Formula; Symmetry; System; Functional; Remark; Result
Cd8SSe7; Pm; +4.5% shear strain between [100] and [010]; MACE-MPA-0 (machine-learned potential); -; "energy difference ΔE with respect to the unstrained lattice 2.262 meV/atom; tangential stress 0.544 GPa"
ordered Mg₀.₅Zn₀.₅O; #8; +2% axial strain along [100] at fixed cross-section; PBE; -; "energy difference ΔE with respect to the unstrained lattice 2.502 meV/atom; axial stress under uniaxial loading (tensile positive) 3.434 GPa"
FeAl; Pm-3m; +2% biaxial strain in the (110) plane, other dimensions held; MACE-MPA-0 (machine-learned potential); -; "energy difference ΔE with respect to the unstrained lattice 9.051 meV/atom; mean in-plane stress (negative in compression) 5.713 GPa"
Cu₃Se₂; #113; sheared by +2.25% between the [001] and [110] axes; PET-OMat-S (machine-learned potential); -; "energy difference ΔE with respect to the unstrained lattice 0.772 meV/atom; tangential stress 0.621 GPa"
In₃AsSb₂; #139; (001) plane strained biaxially by -1.5%; PBE; -; "energy difference ΔE with respect to the unstrained lattice 5.315 meV/atom; mean in-plane stress (negative in compression) -1.979 GPa"
TaW; P2/m; +0.5% uniaxial strain along [100]; EAM (force field); -; "energy difference ΔE with respect to the unstrained lattice 0.402 meV/atom; axial stress under uniaxial loading (tensile positive) 1.532 GPa"
zinc-blende InAs; F-43m; -1% uniaxial strain along [001]; PBE+D3(BJ)+SOC; -; "energy difference ΔE with respect to the unstrained lattice 0.370 meV/atom; axial stress under uniaxial loading (tensile positive) -0.415 GPa"
TaMoC₂; #123; -1% [110] uniaxial strain; PET-MAD-S 1.6 (machine-learned potential); -; "energy difference ΔE with respect to the unstrained lattice 2.190 meV/atom; axial stress under uniaxial loading (tensile positive) -6.439 GPa"
BiOF; #166; (0001) plane strained biaxially by -2.4%; SevenNet-l3i5 (machine-learned potential); -; "energy difference ΔE with respect to the unstrained lattice 7.999 meV/atom; mean in-plane stress (negative in compression) -3.351 GPa"
Se; #152; -2.25% (0001) biaxial strain, out-of-plane dimension fixed; revPBE+D3(BJ); -; "energy difference ΔE with respect to the unstrained lattice 4.127 meV/atom; mean in-plane stress (negative in compression) -1.725 GPa"
ordered AlP₀.₅As₀.₅; #160; (0001) plane strained biaxially by +3%; PBEsol; -; "energy difference ΔE with respect to the unstrained lattice 19.67 meV/atom; mean in-plane stress (negative in compression) 4.702 GPa"
SiO₂; #40; (100) plane strained biaxially by +1%; MACE-MPA-0 (machine-learned potential); -; "energy difference ΔE with respect to the unstrained lattice 0.610 meV/atom; mean in-plane stress (negative in compression) 0.624 GPa"
BaSrTi₂O₆; #99; +3% (001) biaxial strain, out-of-plane dimension fixed; rigid-ion Morse (force field); doubtful; "energy difference ΔE with respect to the unstrained lattice 23.34 meV/atom; mean in-plane stress (negative in compression) 9.208 GPa"
wurtzite CdSe; P63mc; -1% uniaxial strain along [0001]; Stillinger-Weber (force field); -; "energy difference ΔE with respect to the unstrained lattice 0.766 meV/atom; axial stress under uniaxial loading (tensile positive) -0.883 GPa"
SnWO₅; #9; -1% [010] uniaxial strain; PBEsol; -; "energy difference ΔE with respect to the unstrained lattice 0.572 meV/atom; axial stress under uniaxial loading (tensile positive) -1.271 GPa"
Hf₂Ti₂C₃N; #166; (0001) plane strained biaxially by +1%; PET-OMat-S (machine-learned potential); -; "energy difference ΔE with respect to the unstrained lattice 3.524 meV/atom; mean in-plane stress (negative in compression) 4.968 GPa"
TaVN2; P-6; +1.5% uniaxial strain along [0001], other dimensions held; PBE; -; "energy difference ΔE with respect to the unstrained lattice 4.133 meV/atom; axial stress under uniaxial loading (tensile positive) 8.871 GPa"
CoCuIn; P3m1; +1% biaxial strain in the (0001) plane, other dimensions held; MACE-MPA-0 (machine-learned potential); -; "energy difference ΔE with respect to the unstrained lattice 2.598 meV/atom; mean in-plane stress (negative in compression) 2.803 GPa"
honeycomb Na₂IrO₃; -; +0.75% [100] uniaxial strain; SevenNet-l3i5 (machine-learned potential); -; "energy difference ΔE with respect to the unstrained lattice 0.264 meV/atom; axial stress under uniaxial loading (tensile positive) 0.960 GPa"
TaMnB4; R3m; +2% biaxial strain in the (0001) plane; MACE-MPA-0 (machine-learned potential); -; "energy difference ΔE with respect to the unstrained lattice 12.33 meV/atom; mean in-plane stress (negative in compression) 10.97 GPa"
ordered CdTe₀.₇₅Se₀.₂₅; #215; (111) plane strained biaxially by +3%; Stillinger-Weber (force field); -; "energy difference ΔE with respect to the unstrained lattice 15.20 meV/atom; mean in-plane stress (negative in compression) 2.431 GPa"
antipolar orthorhombic HfO₂; -; +1.6% (100) biaxial strain, out-of-plane dimension fixed; PBEsol; doubtful; energy difference ΔE with respect to the unstrained lattice 7.965 meV/atom
GaAl₅As₆; #8; +1% [100] uniaxial strain; GFN1-xTB (tight binding); -; "energy difference ΔE with respect to the unstrained lattice 0.535 meV/atom; axial stress under uniaxial loading (tensile positive) 0.783 GPa"
PdAu7; Cmmm; -3% uniaxial strain along [100]; PBEsol; doubtful; energy difference ΔE with respect to the unstrained lattice 4.398 meV/atom